Computed values

According to DFT (r2SCAN), the (10-12) face of BiScRuO6 [P-31c, No. 163] (2 O termination above O) has an outward shift δz of outer O atoms with respect to mid-slab of -0.08 angstrom. According to DFT (r2SCAN), the (001) face of YbC2 (ytterbium dicarbide) [I4/mmm, No. 139] (C termination above Yb) has an outward shift δz of outer C atoms with respect to mid-slab of -0.02 angstrom. At the DFT (r2SCAN) level, the (01-15) face of TmFe2O4 [R-3m, No. 166] (Fe termination above O, O and Tm) shows an outward shift δz of outer Fe atoms with respect to mid-slab of -0.64 angstrom. According to DFT (r2SCAN), the (10-11) face of hexagonal close-packed zinc (Zn termination above Zn) has an outward shift δz of outer Zn atoms with respect to mid-slab of 0.11 angstrom. According to DFT (r2SCAN), the (100) face of Hf3Ni4Sb4 [I-42m, No. 121] (2 Ni termination above Hf3Sb4) has an outward shift δz of outer Ni atoms with respect to mid-slab of -0.22 angstrom. At the DFT (r2SCAN) level, the (20-1) face of MnTa2Se4 [C2/m, No. 12] (Se termination above Se and Ta) shows an outward shift δz of outer Se atoms with respect to mid-slab of 0.05 angstrom. According to r²SCAN+rVV10, the (0001) face of BaMg2Sb2 [P-3m1, No. 164] (a half layer of Ba termination above Sb) (remark: The ionisation energy lies outside the usual range, so it may be wrong) has an outward shift δz of outer Ba atoms with respect to mid-slab of -0.46 angstrom. At the DFT (r2SCAN) level, the (111) face of C15 TmIr2 (a half layer of Ir termination above Tm) shows an outward shift δz of outer Ir atoms with respect to mid-slab of -0.07 angstrom.